DFT results

With r2SCAN, we obtain for ordered Ta<sub>0.5</sub>Nb<sub>0.5</sub>Mo<sub>4</sub> [Cmmm] (biaxially strained by +2% in the (001) plane, cell otherwise fixed) (remark: doubtful) a density of states within about 0.2 eV of the Fermi level of 0.457 states/eV per atom.